Simulation summary

amorphous InGaZnO4 with a low mass density of 5.53 g cm⁻³, O atom (neighbours Ga at 1.83 Å (which has 4 O), Ga at 1.90 Å (5 O), Zn at 1.97 Å (4 O)), quenched sample no. 4, free of defects, convolved with a 1 eV broadening function, energies calibrated on the observed peak of ZnO
functional: r2SCAN with a full core hole
remark: not checked against measurements; a learned potential made the glass
oxygen K-edge photoabsorption cross section at peak 1 of 2: 1.36 Mb
σ_abs at O K-edge peak 2 of 2: 0.85 Mb